- RbSnTeCl (space group Pmn21): a search for surface states (r²SCAN) theoretical part of the gap that surface states fill 0.01 eV, theoretical reach of filled surface states into the gap 0.01 eV, theoretical reach of empty surface states into the gap 0.00 eV
- trigonal Ba2Mg4Bi3Sb (space group P3m1): a search for surface states (r²SCAN) theoretical part of the gap that surface states fill 0.00 eV, theoretical reach of filled surface states into the gap 0.00 eV, theoretical reach of empty surface states into the gap 0.00 eV
- rhombohedral LiInSe2 (space group R-3m): a search for surface states (r²SCAN+rVV10) theoretical part of the gap that surface states fill 0.00 eV, theoretical reach of filled surface states into the gap 0.00 eV, theoretical reach of empty surface states into the gap 0.00 eV